Computed values

DFT-r2SCAN gives Zn2Pt3O8 (space group R3m, no. 160) a shear modulus of 47 GPa and a Young's modulus of 119 GPa.
r²SCAN+rVV10 gives BPH4 (space group Pmma, no. 51) a shear modulus of 10 GPa and a Young's modulus of 26 GPa.
DFT-r2SCAN gives Ni3In2Ga (space group P6/mmm, no. 191) a shear modulus of 60 GPa and a Young's modulus of 155 GPa.
DFT-r2SCAN predicts that MnCuSb (copper manganese antimonide) (space group F-43m, no. 216) has a shear modulus of 39 GPa and a Young's modulus of 102 GPa.
DFT-r2SCAN predicts that CuNi6O12 (space group I41/amd) has a shear modulus of 62 GPa and a Young's modulus of 162 GPa.
DFT-PBEsol predicts that La2NiBi6 (space group P-4m2) has a shear modulus of 22 GPa and a Young's modulus of 60 GPa.
r²SCAN+rVV10 predicts that MgSnAs8 (space group C2221, no. 20) has a shear modulus of 29 GPa and a Young's modulus of 73 GPa.
DFT-PBEsol gives Os4Si3 (space group Pnma) a shear modulus of 129 GPa and a Young's modulus of 339 GPa.